Within MACE-MPA-0 (machine-learned potential), TiNiGe half-Heusler is found to have an average volume per atom of 15 Å3/atom.

Neutral antisite Se on the Ag sublattice (Se_Ag) in Ag3VSe4 (#215) (supercell of 32 atoms) was studied in r2SCAN, where its average outward relaxation of the first-neighbor shell around the defect equals -0.184 Å and its maximum atomic displacement in the host lattice equals 0.486 Å.

A neutral Bi interstitial in Y4BiAs2Se (P2/m) (32-atom cell) was studied in r²SCAN+SOC, where its density of states within about 0.4 eV of the Fermi energy equals 0.262 states/eV per atom.

A (110) film of Hf5In3 (about 11 Å thick ({100} on the underlying cubic axes)) was studied in r2SCAN, where its density of states within about 0.2 eV of the Fermi energy equals 0.930 states/eV per atom.

Within HSE03+SOC, the (10-10) surface of Ca2Pd (P-62m) (6.8 Å film) (remark: doubtful: the gap is so narrow that the bands may be crossed or inverted) is found to have a calculated band-gap energy of 0.0 eV.

The (001) surface of Ir2Co (C2/m) (12.0 Å film) was studied in optPBE-vdW (remark: doubtful: it includes the strain energy of another functional's geometry), where its surface energy per unit area equals 2.8 J m-2.

Neutral antisite Na on the Sn sublattice (NaSn) in Na10SrSn12 (#217) (supercell of 46 atoms) was studied in HSE06 (remark: doubtful), where its calculated widest band gap in the vicinity of the Fermi level equals 0.424 eV and its calculated energy gap between occupied and unoccupied states equals 0.424 eV.

Within LDA, a sheet of CuAsF5 (C2/c) (2 layers) (remark: not the ground state; doubtful: the k-points may have missed a band edge, or a crossing of bands) is found to have an electron affinity of 7.7 eV.

Within PBEsol, a neutral C interstitial (C_i) in In3Sn (#221) (supercell of 32 atoms) (remark: doubtful) is found to have a density of states within about 0.4 eV of the Fermi energy of 0.481 states/eV per atom.

A (001) film of Ru2Co3 (about 13 Å thick ({110} on the underlying cubic axes), with Ir for the outermost Ru) was studied in PBEsol, where its ⟨dNN⟩ equals 2.434 Å, its out-of-plane distance between the outermost atoms equals 11.13 Å and its first-neighbor distance from a substitutional site to the film's host atoms equals 2.438 Å.

Within HLE17, the (010) surface of CaAuBiSe3 (P21/m) (8.1 Å film) is found to have an electron affinity of 4.5 eV.

The (100) facet of TiW3N4 (#44) (4.3 Å thick film) was studied in r²SCAN+D3(BJ), where its density of states within about 0.2 eV of the Fermi energy equals 0.786 states/eV per atom.

Cr3N2 (#167) was studied in r2SCAN, where its density of states within about 0.2 eV of the Fermi energy equals 0.928 states/eV per atom.

Ga incorporated on the Sb sublattice (Ga_Sb) (6-fold site) in kagome metal KV3Sb5 (substitution level 1/15) was studied in OFR2, where its density of states within about 0.4 eV of the Fermi energy equals 0.542 states/eV per atom.

Within PBEsol, CrCo5 (#12) (remark: doubtful) is found to have a magnetization M of 0.7 μB per atom.

Within r2SCAN, CoPtAl2 (P4/mmm) is found to have an average volume per atom of 13 Å3/atom.

A neutral Ru vacancy defect (VRu) (site 2 of 2) in Ti6Ru7Al16 (#225) (29-atom supercell, referenced to the pure elements) was studied in PET-OMat-S (machine-learned potential), where its ΔEf equals 2.0 eV.

Within PBEsol, the (001) facet of Ti2Co7 (#69) (11.6 Å thick film) is found to have an electron work function of 4.9 eV.

Within PBEsol, a (100)-oriented film of FeCo2Pt (t ≈ 7 Å, outermost Fe atoms replaced with Mn) is found to have a calculated band-gap energy of 0.0 eV.

Within PBEsol, the (110) facet of HgGeSb2 (#122) (4.5 Å thick film) is found to have a surface energy per unit area of 0.4 J m-2.

K4Bi3SbS4Se4 (#8) was studied in PBEsol (remark: doubtful), where its hole effective mass (harmonic mean over directions) equals 1.532 mₑ.

Within r2SCAN, the (010) facet of PbO2 (#58) (12.5 Å thick film) is found to have a surface energy per unit area of 1.0 J m-2.

Within HSE12, ZnLuAlSeTe3 (#1) is found to have a calculated band-gap energy of 2.1 eV.

Within PBEsol, the (100) facet of SnGe2 (#74) (H-terminated 8.4 Å slab) is found to have a VBM depth below vacuum of 4.4 eV.

Hf3C2O (#12) was studied in v2-sregTM, where its density of states within about 0.4 eV of the Fermi energy equals 0.237 states/eV per atom.

Within PET-MAD-S 1.6 (machine-learned potential), Ta2WGe3Si3 (C2) (remark: without LO-TO splitting) is found to have a top zone-centre optical mode of 355 cm^-1.

Within HSE06@PBE, ordered In0.25Ga0.25Al0.5P0.5Sb0.5 (#8) is found to have a calculated band-gap energy of 0.6 eV.

Within LDA (VWN), La2IrRhAu (#6) is found to have a density of states within about 0.4 eV of the Fermi energy of 0.639 states/eV per atom.

Within PBEsol, the (100) surface of Co2NiAg (I4/mmm) (5.4 Å film) is found to have a magnetization M of 1.1 μB per atom.

Within MGGAC, the (100) facet of ZrTa2C (#65) (7.2 Å thick film) is found to have an electron work function of 4.6 eV.

Ga incorporated on the Pd sublattice (GaPd) in 1T-PdTe2 (substitution level 1/9) was studied in r2SCAN, where its substitutional energy equals 0.6 eV.

A neutral Cu vacancy defect (VCu) (site 3 of 3) in Ba2Cu4GeSb3 (#115) (supercell of 30 atoms) was studied in r²SCAN+SOC, where its density of states within about 0.4 eV of the Fermi energy equals 0.367 states/eV per atom.